otherwise H-covered Si(110), band of the bend of SiH bonded to three Si (4 modes per cell) at the reacting site after the step SiH2Cl2(g) → SiH2Cl* + Cl* (at two bonded surface atoms (bare Si and bare Si)), 1.3 nm² cell by r2SCAN+rVV10 (remark: the product may have lower forms) => intensity-weighted mean harmonic frequency 635 cm-1, harmonic freq. (deuterated, H → D) 468 cm-1
loss of one H atom from adsorbed NH3 to the Ru(0001) surface, leaving NH2* and H*, at a NH precoverage of 9.8 per nm², supercell area of 1.02 nm² by optB88-vdW//rev-vdW-DF2 (remark: not checked against measurements; the layer rearranges into a higher form than its reference, and a lower one may exist) => reaction energy at infinite separation of the adsorbed species 0.46 eV
amorphous InGaZnO4 generated with a cooling rate of 270 K/ps, Ga atom (bonded to 4 O; 3.62 Å from the defect) at an O vacancy holding one H (charge +1; as H on metal; the missing O was bonded to 2 In and 2 Ga; nearest metals Ga at 1.8 Å, In at 2.1 Å, Ga at 2.3 Å, In at 2.5 Å and In at 3.6 Å) by LAK on r2SCAN geometries (remark: such values missed their lab check; a learned potential made the glass) => ⁷¹Ga quadrupole coupling constant (C_Q) 18.6 MHz
cubic Mo in Im-3m, cleavage along a (100) plane decorated with H interstitials, hydrogen sheet concentration 20.14/nm², equivalent to 2 in each primitive planar cell, neutral supercell, split at an interlayer distance of 1.58 Å by RPBE on rescaled r2SCAN geometries (remark: not checked against measurements; may be of another magnetic state; may depend on the slab's thickness) => relaxed W_sep (total for the two surfaces) 3.19 J m⁻²
amorphous SiO2 with 4.1 OH per nm², band of the wag of CH2 bonded to C and Si (mixed with the rock of CH3 bonded to C; one mode per cell) at the reacting site after the step O-H* + Si(nPr)(OMe)3 → O-Si(nPr)(OMe)2* + MeOH, 1.5 nm² cell by r2SCAN+rVV10 (remark: one small patch, and a learned potential made the glass; the product may have lower forms) => contribution of the assigned motion to the band 56 %
Ir in Fm-3m, interstitial Br, most stable site, Br next to 4 Ir, Br taken from Br2 gas by PBEsol on rescaled r2SCAN geometries (remark: not checked against measurements; the small cell strains the interstitial, raising its energy) => energy of solution ΔE_sol (ZPE not included) 10.96 eV, E_sol incl. r2SCAN ZPE 11.02 eV
reaction H2* → 2 H* on Si/Ti-terminated C54-TiSi2(131) (axes a < b < c) by harmonic transition-state theory on optB88-vdW//rev-vdW-DF2 (remark: the same calculation in rev-vdW-DF2 missed its lab check on barriers) => log10 of the forward rate constant in s⁻¹ at 200 °C 7.2, log10 of the forward rate constant in s⁻¹ at 300 °C 8.0, log10 of the forward rate constant in s⁻¹ at 400 °C 8.5, log10 of the reverse rate constant in s⁻¹ at 300 °C, per site at unit coverages 8.2, log10 of the reaction probability per gas-surface collision at 300 °C -3.0
Fe(C4H5O6)(H2O)4²⁺ (aq), octahedral, sextet, ligand bound by 1 alcohol OH and 1 carboxyl O, protonated at alcohol O, carboxyl O and coordinated alcohol O; ligand, in any protonation state: L-tartrate by ωB97M-V/SMD//B3LYP-D4 with no outer waters => HOMO energy -10.714 eV, LUMO energy (may be a diffuse state) -2.210 eV, implicit-solvent free energy of solvation -1043.1 kJ/mol, dipole moment about the center of mass 24.09 D
hydroxylated monoclinic HfO2(001), with 7.6 bridging OH per nm², after adsorbing 1.9 HF per nm², 1.05 nm² cell by r2SCAN+rVV10 => Ev of the slab relative to E_vac -6.90 eV, lowest empty electronic level of the slab, measured from vacuum -2.13 eV
the gas-phase ion-pair formation e⁻ + c-C4H6F2 → C4H5F2⁺ (SMILES FC1(F)[CH]CC1) (rearranged) + H⁻ + e⁻, parent molecule: 1,1-difluorocyclobutane by ωB97M-V//ωB97X-D3(BJ) (remark: not checked against measurements) => 0 K thermochemical threshold energy 10.58 eV
short-circuited Mo(110)/Pca2_1-Hf0.5Zr0.5O2(001)/Mo(110) heterostructure, 8 cation planes thick, ordered alloy, bcc Mo strained to fit the film, abrupt single-domain model, polarization counted from cubic fluorite, with 1/2 H added for each outermost cation at its top interface, polarized toward the top interface, planes counted from the interface that the polarization points away from by r2SCAN+rVV10 (remark: not checked against measurements) => cation ⟨q_Bader⟩ in cation layer 1 2.45 e, cation ⟨q_Bader⟩ in cation layer 2 2.67 e, cation ⟨q_Bader⟩ in cation layer 3 2.67 e, cation ⟨q_Bader⟩ in cation layer 4 2.67 e, cation ⟨q_Bader⟩ in cation layer 5 2.67 e, cation ⟨q_Bader⟩ in cation layer 6 2.67 e
the W2N (fcc metal with ordered N in half of its octahedral holes)(001) / fcc Cu(111) junction, listed from the bottom up, matched at 3:10 surface cells, strained by up to 1.1%, each crystal's close-packed rows turned from the last one's by 14° by LAK + Landauer transport (remark: the same calculation in r2SCAN missed its lab check on sharp joins of pure metals; an idealized interface; may not be converged) => Sharvin-corrected specific resistance 2.95 fΩ m², mean electron reflection probability 1 − ⟨T⟩, incident from the bottom W2N lead 66.0 %, mean electron reflection probability for incidence from the upper Cu 78.2 %, conductance per area from the Landauer formula 0.2439 ×10¹⁵ S/m²
amorphous 4:1:1 indium-gallium-zinc oxide, O atom (bonded to 3 In; 3.24 Å from the defect) at an O vacancy (charge +2; the missing O was bonded to 3 In and 1 Ga; nearest metals In at 2.2 Å, In at 2.3 Å, In at 2.4 Å, Ga at 2.4 Å and In at 3.1 Å) by HSE06 on r2SCAN geometries (remark: such values missed their lab check; a learned potential made the glass) => nuclear quadrupole coupling constant C_Q of ¹⁷O 5.70 MHz